crystal	space group	theory	result
AgMgF3	R-3	r2SCAN+rVV10	energy above the convex hull of competing phases 59 meV/atom
KHf3N4	R3m	r2SCAN meta-GGA	crystallographic density Dx 9.78 g/cm^3; E_coh per atom 6.48 eV per atom; Fermi-level density of states 0.161 per eV per atom
CsClF4	I4/mcm	HSE06 hybrid DFT	calculated direct band gap 5.94 eV; crystallographic density Dx 3.03 g/cm^3; energy above the convex hull of competing phases -54 meV/atom
Cu4SI2	C2	r2SCAN+D4	heat of formation -0.16 eV per atom
NaNO3	P-62c	HSE06 hybrid DFT	calculated direct band gap 4.93 eV
Zr5Si3O	P63/mcm	r2SCAN meta-GGA	net magnetization 0.00 μB per atom
Na3PO4	Pnma	r2SCAN meta-GGA	ε∞ 2.24; wavenumber of the softest optical phonon 57 cm^-1; highest optical phonon frequency for q → 0 including the nonanalytic term 1132 cm^-1; inverse effective dielectric constant (1/ε∞ − 1/ε_0) 0.303
KAlS2	I-42d	r2SCAN meta-GGA	maximum longitudinal piezoelectric stress coefficient 0.60 C/m2; hydrostatic charge constant (dh) 0.0 pC/N; largest squared coupling factor of the longitudinal thickness mode 8.4 %; highest piezoelectric coupling k² for thickness-shear vibration 37.6 %; largest thin-film transverse piezoelectric coefficient e31,f 1.53 C/m2; largest ratio of the squared effective piezoelectric coefficient e31,f to the absolute permittivity 24.0 GPa
RbKO	Pnma	r2SCAN meta-GGA	heat of formation -1.11 eV per atom
RbSrCl3	R-3	r2SCAN meta-GGA	ε∞ 2.31
LuPtGe	Pnma	r2SCAN meta-GGA	net magnetization 0.00 μB per atom
Pt3CdIn2	P6/mmm	DFT (PBEsol)	electrical resistivity at 300 K 9.8 uOhm cm